Task: estimate the r²SCAN result for YGaN2 in I-42d, No. 122 (remark: doubtful).
Answer: mean electron mass 0.62 m_e

Q: What does r2SCAN+D3(BJ)-ATM+SOC give for KLuSe2 in P-3m1, No. 164 ((10-10) in-plane biaxial strain of -1%)?
A: The volume is 27.3 Å³/atom.

Task: estimate the SevenNet-0 (machine-learned potential) result for Zn2OS in Pmmn.
Answer: energy of formation -0.91 eV/atom

Task: estimate the GGA-PBEsol result for CsLaS2O8 in P-3m1, No. 164.
Answer: calculated band gap 4.85 eV